Simulation summary

With r2SCAN-L, we obtain for TaMo3Se8 (Pm, monoclinic) (remark: doubtful: it includes the strain energy of another functional's geometry) a heat of formation of -0.75 eV atom⁻¹. Calculations on HfTi3C4 (Cmce) with PET-OMat-S (machine-learned potential) yield a heat of formation of -0.41 eV atom⁻¹. With PBEsol, we obtain for MgYCo2Cu2 (Imm2, orthorhombic) a heat of formation of -0.16 eV atom⁻¹. Calculations on Ni5GeAs2 (Immm, orthorhombic) with PBEsol yield a heat of formation of -0.30 eV atom⁻¹. With HSE06, we obtain for ordered Pt3Ge1.5Si0.5 (Amm2, orthorhombic) (remark: doubtful: it includes the strain energy of another functional's geometry) a heat of formation of -0.62 eV atom⁻¹. With r2SCAN+rVV10, we obtain for BaAgBiTe3 (P2_1/m, monoclinic) a heat of formation of -0.84 eV atom⁻¹. With MS2, we obtain for MgTa2S4 (Pnnm, orthorhombic) (remark: doubtful: it includes the strain energy of another functional's geometry) a heat of formation of -1.27 eV atom⁻¹. With PET-OMat-S (machine-learned potential), we obtain for Ir4Ag2Rh (Cmcm, orthorhombic) a heat of formation of 0.24 eV atom⁻¹. With HSE06, we obtain for Ba3Si2As4 (C2/c) a heat of formation of -0.95 eV atom⁻¹. With AM05, we obtain for Y3GaSe6 (Cmc2_1, orthorhombic) (remark: doubtful: it includes the strain energy of another functional's geometry) a heat of formation of -1.62 eV atom⁻¹. With PBEsol, we obtain for Hf2TeSe7 (Pm) a heat of formation of -0.75 eV atom⁻¹. Calculations on Au8Ag3 (C2/m) with r2SCAN+SOC (remark: doubtful: it includes the strain energy of another functional's geometry) yield a heat of formation of -0.05 eV atom⁻¹.